DFT results

compound & case & functional & remark & shortest bond from adsorbate Ga to surface As [Å] & largest change in Ga-C bond length on adsorption [Å] \\
\hline
GaMe3 adsorbed on bare In0.5Ga0.5As(110) & coverage 0.69 per nm², intact & r²SCAN+rVV10 & the alloy is an ordered stand-in; at best metastable, as a reacted form is lower in r2SCAN+rVV10 & 2.63 & 0.096 \\